formula, symmetry, system, theory, lattice parameter a [Å], lattice parameter c [Å], mean dopant–neighbour distance over the 6 closest atoms [Å], relative variation of the volume per atom [%]
tetragonal K5HBr4, No. 139, "Rb replacing K (next to 6 Br), substitution level 1/15", r2SCAN, 4.638, 32.35, 3.340, 1.281